Calculated properties

Cs3CaCe2S6 (C2/m)
functional: r2SCAN+rVV10
mean net atomic charge of Cs from Bader analysis: 0.79 e
mean net atomic charge of Ca from Bader analysis: 1.53 e
mean net atomic charge of Ce from Bader analysis: 1.96 e
mean net atomic charge of S from Bader analysis: -1.30 e